Computed values

We ran rev-vdW-DF2 on the band of the skeletal bend at CH bonded to two C and Hf (mixed with the bend of CH bonded to two C and Hf; skeletal bend at Hf bonded to five C and three O; the higher in wavenumber of 2 such; 2 modes per cell) at the reacting site before the step O-Hf(C5H5)(OH)2* + H2O → O-Hf(OH)3* + CpH (earlier: HfCp(NMe2)3 binds at O-H and loses NMe2 as HNMe2, then H2O replaces the grafted group's NMe2 with OH, releasing HNMe2 (twice)) on SiO2(101) (α-cristobalite, 4.9 single silanols/nm²) (cell area 1.6 nm²) (remark: such values missed their lab check in r2SCAN+rVV10) and found that its intensity-weighted average harmonic wavenumber is 833 cm-1.
When Zn on Ga's site next to interstitial F in wurtzite GaN (space group P63mc) (charge -1, Cs symmetry, local vibrational mode: the 2nd highest of 6, mostly of atoms other than the defect's F) is calculated with r2SCAN (remark: may lie within the host's longitudinal optical band), the harm. freq. is 757 cm-1.
When Ca_Zr-N_O in monoclinic zirconia (charge +3, at a 3-fold site of O, C1 symmetry, local vibrational mode: the 3rd highest of 3) is calculated with HSE06 at r²SCAN's lattice (remark: its lab check passed, but had no case like this; the structure may be metastable in r2SCAN), the harm. freq. is 921 cm-1.
When the band of the bend of OH bonded to two Zn (mixed with the Mo-O stretch of O bonded to Ga and Mo; the 2nd highest in wavenumber of 3 such; one mode per cell) at the reacting site before the step O-MoO2Cl* + H2O → O-MoO2(OH)* + HCl (earlier: MoO2Cl2 binds at O-H and loses Cl as HCl) on OH-terminated amorphous InGaZnO4 (6.9 OH nm⁻²) (cell area 1.2 nm²) is calculated with r²SCAN+rVV10 (remark: such values missed their lab check in r2SCAN+rVV10; one small patch, and a learned potential made the glass), the harm. freq. is 819 cm-1 and the harmonic vibrational frequency upon H-to-D isotopic substitution is 616 cm-1.
When the band of the skeletal bend at C bonded to O and Ru (mixed with the skeletal bend at C bonded to three C and Ru; skeletal bend at Ru bonded to six C and O; the 3rd highest in wavenumber of 3 such; one mode per cell) at the reacting site after the step Ru(dmbd)(CO)3 → Ru(dmbd)(CO)2* + CO (dmbd = 2,3-dimethylbutadiene) on hydroxylated α-Al2O3(0001) with a bridging OH density of 15.3 nm⁻² (cell area 1.4 nm²) is calculated with r²SCAN+rVV10 (remark: such values missed their lab check in r2SCAN+rVV10; the product may have lower forms; less sure, as it couples to atoms that were held), the harm. freq. is 433 cm-1.
We ran r²SCAN+rVV10 on the band of the symmetric Si-C stretch of CH3 bonded to Ru and Si (one mode per cell) at the reacting site after the step SiHMe3 → SiMe3* + H* on clean (0001) surface of ruthenium (cell area 1.0 nm²) (remark: such values missed their lab check in r2SCAN+rVV10; the product may have lower forms) and found that its harm. freq. is 576 cm-1 and its harmonic vibrational frequency upon H-to-D isotopic substitution is 538 cm-1.
We ran rev-vdW-DF2 on the band of the bend of OH bonded to two Hf (the 3rd highest in wavenumber of 5 such; one mode per cell) at the reacting site before the step O-H* + MoO2Cl2 → O-MoO2Cl* + HCl on OH-terminated amorphous HfO2 (6.7 OH nm⁻²) (cell area 1.2 nm²) (remark: such values missed their lab check in r2SCAN+rVV10; one small patch, and a learned potential made the glass) and found that its harm. freq. is 742 cm-1.
When the band of the O-H stretch of OH bonded to Si (8 modes per cell) at the reacting site before the step O-H* + HfCl4 → O-HfCl3* + HCl on OH-terminated Si(111) (one OH per surface Si atom) (cell area 1.2 nm²) is calculated with rev-vdW-DF2 (remark: an idealized termination), the intensity-weighted average harmonic wavenumber is 3632 cm-1.
When the band of the antisymmetric N-H stretch of NH2 bonded to Si (2 modes per cell) at the reacting site after the step N-H* + HfCl4 → N-HfCl3* + HCl on (10-10) surface of β-Si3N4 bearing 4.5 NH2 and 4.5 NH per square nanometer (cell area 1.3 nm²) is calculated with PBEsol (remark: such values missed their lab check in r2SCAN+rVV10; the product may have lower forms), the intensity-weighted average harmonic wavenumber is 3529 cm-1.
When the band of the Ge-S stretch of SH bonded to Ge (2 modes per cell) at the reacting site before the step S-H* + HfCl4 → S-HfCl3* + HCl on Ge(100)-2×1 saturated with one SH and one H per dimer (SH groups aligned on one side of the row) (cell area 1.3 nm²) is calculated with PBEsol, the intensity-weighted average harmonic wavenumber is 372 cm-1.